First-principles data

zinc-blende GeSi (#216), Co substitutional on Si
functional: r²SCAN
distance from the Co atom to its nearest neighbour, Ge (charge +1): 2.32 Å
displacement of the Co atom from the lattice site (charge +1): 0.10 Å
distance from the Co atom to its nearest neighbour, Ge (charge 0): 2.30 Å
displacement of the Co atom from the lattice site (charge 0): 0.01 Å
distance from the Co atom to its nearest neighbour, Ge (charge -1): 2.30 Å
displacement of the Co atom from the lattice site (charge -1): 0.03 Å